crystal; space group; system; theory; result
(010) GaIn3PAs3 surface; Cm; 10.5 Å slab; DFT-PBEsol; surface energy 0.58 J/m²
ScInGe2O7; C2; neutral In interstitial, 33-atom cell; hybrid DFT (HSE06); "calculated largest gap near EF 2.250 eV; calculated energy gap between occupied and unoccupied states 0.000 eV"
Sn2S3; -; nanosheet; WC; valence band maximum below the vacuum level 5.67 eV
(0001) Pt2Te surface; P6_3/mmc; 13.0 Å slab; hybrid DFT (HSE06); density of states within about 0.2 eV of the Fermi energy 0.255 states/eV per atom
FeTa2O6; C2/m; -; DFT-PBEsol; magnetic moment 0.44 μB per atom
Zr4CaSr3O12; P-42m; -; hybrid DFT (HSE06); calculated VBM–CBM gap 5.30 eV
Ir; -; erbium substitutional, 1 in 27; DFT-PBEsol; "cell length a 3.850 angstrom; average bond length at the dopant site (12 nearest neighbors) 2.737 angstrom; volume change per atom 1.597 %"
NiFr2HF3; Fmm2; -; hybrid DFT (HSE06); mixing energy relative to Fr2NiH4 and Fr2NiF4 in the I4/mmm structure -17.94 meV/atom